At the HLE17 level, a Se$_{\mathrm{N}}$ center in CuBC$_{4}$N$_{4}$ (copper(I) tetracyanoborate) (space group P$\bar{4}$3m) (with 25% selenium) shows a net spin magnetic moment per cell of 0.999 Bohr magnetons and a max. atomic spin moment m$_{s}$ of 0.573 Bohr magnetons.